Simulation summary

With r²SCAN on HSE06 geometries, we obtain for Mg incorporated on the Ti sublattice next to an O-site vacancy in rutile TiO2 in No. 136 (charge +1, spin 1/2, about C1 symmetry, nucleus: Ti with 5 O at 1.75 to 1.99 Å, 1.99 Å from the atom with the most spin) (remark: this charge is never the stable one; in a test radical the isotropic part was over 25% off the all-electron value) an isotropic part of the ⁴⁷Ti hyperfine tensor of 6.58 MHz and a dipolar hyperfine constant T for ⁴⁷Ti (A∥ = a_iso + 2T) of -0.19 MHz.